DFT results

We ran r²SCAN on an O atom (bonded to 2 In and 1 Zn at 1.92 to 2.09 Å) in amorphous InGaZnO4 cooled from the melt at 270 K/ps (defect-free, quenched sample 5) (remark: such values missed their lab check; a learned potential made the glass) and found that its electric quadrupole coupling constant C_Q of the O-17 nucleus is 5.30 MHz and its EFG asymmetry parameter η is 0.30.